{"formula": "P-3m1 NiTe2(0001) on R-3m RbLaO2(0001)", "xc": "r2SCAN+rVV10", "remark": "this method failed a lab check: work of separation", "work of interfacial separation [J/m2]": 0.365}